Computed values

NbHfPb2O6 (space group P4/mmm, no. 123), external pressure of 9 GPa; DFT-PBE; lattice parameter a 4.052 angstrom; unit-cell parameter c 8.120 angstrom; ρ 9.737 g/cm^3; mean nearest-neighbour (NN) spacing 2.184 angstrom; smallest separation between any lead atom and another atom 2.857 angstrom
GaScO3 (space group R3c, no. 161), keeping the ScAlO3 lattice; hybrid DFT (HSE06); calculated minimum direct band gap 6.327 eV
Cd5MgS3Se3 (space group P3m1, no. 156), -0.5% isotropic strain within the (0001) plane; DFT-PBE; calculated band gap Eg 0.82 eV
Ga2Tl2SSe3, sheet; PBE+D3(BJ) (remark: doubtful); EA 5.33 eV
HgAgNaTe2 (space group P-4m2, no. 115); DFT-PBEsol; K0 39 GPa
Au3AgC8 (space group Amm2, no. 38); DFT (LDA); electronic density of states near the Fermi level (within about 0.4 eV) 0.399 states/eV per atom
TaHf2C3 (space group C2/m, no. 12), 50% unlike-species pairs, C2/m ordering; optB88-vdW; electronic density of states near the Fermi level (within about 0.4 eV) 0.220 states/eV per atom
GeSi2O6 (space group C222), at 3 GPa; DFT-PBEsol; lattice parameter a 5.105 angstrom; lattice constant b 8.928 angstrom; unit-cell parameter c 5.644 angstrom; ρ 2.902 g/cm^3; mean nearest-neighbour (NN) spacing 1.622 angstrom; shortest Si–neighbor distance in the first coordination shell 1.606 angstrom
SnZrTi2O8 (space group I-4, no. 82), -1.2% strain applied along the [001] axis; DFT-PBEsol; lattice parameter a 4.942 angstrom; unit-cell parameter c 10.39 angstrom; ρ 5.675 g/cm^3; mean nearest-neighbour (NN) spacing 1.896 angstrom; shortest Ti–neighbor distance in the first coordination shell 1.846 angstrom; longest Ti–neighbour distance in the first coordination sphere 1.860 angstrom
CrTl2O3 (space group Cmcm, no. 63); PBE+U; enthalpy of formation -1.50 eV atom⁻¹
SnSiO4 (space group Cmmm, no. 65), -2% isotropic strain within the (001) plane; rigid-ion Morse (force field); V/N 9.8 A^3/atom
Sn2CuCo (space group P-3m1, no. 164); DFT-PBEsol; lattice parameter a 3.974 angstrom; unit-cell parameter c 5.043 angstrom; ρ 8.666 g/cm^3; mean nearest-neighbour (NN) spacing 2.545 angstrom; shortest Cu–neighbor distance in the first coordination shell 2.522 angstrom; longest Cu–neighbour distance in the first coordination sphere 2.670 angstrom